Computed values

baddeleyite-type HfO₂, aluminum incorporated on the hafnium sublattice complexed with fluorine incorporated on the oxygen sublattice, charge +1, spin 1/2, on the O site with 3 Hf at a mean 2.08 Å, about C1 symmetry, nucleus: O with 1 Al at 1.94 Å and 3 Hf at 2.23 to 2.67 Å, 2.4 Å from the atom with the most spin
functional: DD-PBE0 on HSE06 geometries
remark: a lower, rearranged state exists
Fermi contact hyperfine coupling a_iso of ¹⁷O: -29.9 MHz
¹⁷O anisotropic hfi parameter (A∥ − a)/2: -29.7 MHz
¹⁷O quadrupole coupling constant: -3.19 MHz
atomic spin population (Voronoi partitioning): 0.181 electrons

α-quartz SiO₂, lithium interstitial, charge 0, spin 1/2, about C1 symmetry, nucleus: O with 2 Si at 1.60 to 1.61 Å, 3.46 Å from the atom with the most spin
functional: r2SCAN on HSE06 geometries
remark: this charge is never the stable one; its structure isn't quite that of the measured centre; in a test radical the isotropic part was over 25% off the all-electron value
Fermi contact hyperfine coupling a_iso of ¹⁷O: -22.6 MHz
¹⁷O anisotropic hfi parameter (A∥ − a)/2: -1.57 MHz

monoclinic Ga₂O₃, carbon incorporated on the oxygen sublattice complexed with fluorine incorporated on the oxygen sublattice, charge 0, spin 1/2, on the O site with 3 Ga at a mean 1.91 Å and the O site with 3 Ga at a mean 1.87 Å, about C1 symmetry, nucleus: O with 3 Ga at 1.87 to 1.93 Å, 3.04 Å from the atom with the most spin
functional: DD-PBE0 on HSE06 geometries
remark: this charge is never the stable one
Fermi contact hyperfine coupling a_iso of ¹⁷O: -6.05 MHz
¹⁷O anisotropic hfi parameter (A∥ − a)/2: -2.24 MHz
¹⁷O quadrupole coupling constant: 4.99 MHz
atomic spin population (Voronoi partitioning): 0.012 electrons

m-ZrO₂, titanium incorporated on the zirconium sublattice, charge +1, spin 1/2, about C1 symmetry, nucleus: O with 3 Zr at 2.04 to 2.17 Å, 2.77 Å from the atom with the most spin
functional: HSE06
remark: a lower, rearranged state exists
Fermi contact hyperfine coupling a_iso of ¹⁷O: -5.46 MHz
¹⁷O anisotropic hfi parameter (A∥ − a)/2: -5.78 MHz
¹⁷O quadrupole coupling constant: 0.78 MHz
η: 0.43
atomic spin population (Voronoi partitioning): 0.032 electrons
integrated s spin density inside the atomic PAW sphere: 0.001 electrons

α-Al₂O₃, fluorine incorporated on the oxygen sublattice complexed with a hydrogen interstitial, charge +1, spin 1/2, about C1 symmetry, nucleus: O with 4 Al at 1.86 to 1.98 Å and 1 H at 2.05 Å, 2.05 Å from the atom with the most spin
functional: PBEsol on HSE06 geometries
remark: this charge is never the stable one
Fermi contact hyperfine coupling a_iso of ¹⁷O: -26.3 MHz
¹⁷O anisotropic hfi parameter (A∥ − a)/2: -7.73 MHz
¹⁷O quadrupole coupling constant: 2.03 MHz
atomic spin population (Voronoi partitioning): 0.044 electrons

wurtzite ZnO (P6₃mc), gold incorporated on the zinc sublattice, charge 0, spin 1/2, about Cs symmetry, nucleus: O with 3 Zn at 1.92 Å, 2.53 Å from the atom with the most spin
functional: HSE06
Fermi contact hyperfine coupling a_iso of ¹⁷O: -5.11 MHz
¹⁷O anisotropic hfi parameter (A∥ − a)/2: -3.79 MHz
¹⁷O quadrupole coupling constant: 1.96 MHz
η: 0.02
atomic spin population (Voronoi partitioning): 0.018 electrons
integrated s spin density inside the atomic PAW sphere: 0.001 electrons

ZnGaInO₄ (P2/m), vacant gallium site complexed with a vacant oxygen site, Ga and Zn ordered in rows, charge 0, spin 1/2, on the O site with 2 Ga and 2 Zn at a mean 1.99 Å, about C1 symmetry, nucleus: O with 2 Ga at 1.88 to 2.17 Å and 2 Zn at 1.99 to 2.00 Å, 2.55 Å from the atom with the most spin
functional: HSE06
Fermi contact hyperfine coupling a_iso of ¹⁷O: -22.3 MHz
¹⁷O anisotropic hfi parameter (A∥ − a)/2: -13.5 MHz
atomic spin population (Voronoi partitioning): 0.075 electrons
integrated s spin density inside the atomic PAW sphere: 0.003 electrons
l = 1 component of the spin population in the atom's PAW sphere: 0.068 electrons

quartz-type GeO₂, vacant oxygen site complexed with a vacant oxygen site, charge -1, spin 1/2, about C2 symmetry, nucleus: O with 2 Ge at 1.71 to 1.83 Å, 1.83 Å from the atom with the most spin, mean of 2 alike
functional: HSE06
Fermi contact hyperfine coupling a_iso of ¹⁷O: 3.06 MHz
¹⁷O anisotropic hfi parameter (A∥ − a)/2: -3.70 MHz
¹⁷O quadrupole coupling constant: -7.54 MHz
η: 0.50
atomic spin population (Voronoi partitioning): 0.018 electrons
l = 1 component of the spin population in the atom's PAW sphere: 0.015 electrons